{"compound": "amorphous SiO₂ surface with an OH density of 4.1 nm⁻²", "system": "reaction RuCpEt(CO)2 → Ru(C5H5)Et(CO)* + CO (RuCpEt(CO)2 = dicarbonyl(cyclopentadienyl)(ethyl)ruthenium) at a full inhibitor layer of (dimethylamino)trimethylsilane (bound by SiMe3(NMe2) + H* → SiC3H9* + C2H7N; 2.8 per nm²), 1.45 nm² supercell, gas pressure 10 Pa", "method": "transition-state theory on optB88-vdW//r2SCAN+rVV10", "remark": "not checked against measurements; from a constrained structure, not a true saddle; one patch of a glass that a learned potential made; the slab has a lower form; with estimated vibrations", "log10 of the rate constant from the adsorbed state in s⁻¹ at 250 °C": -31.8}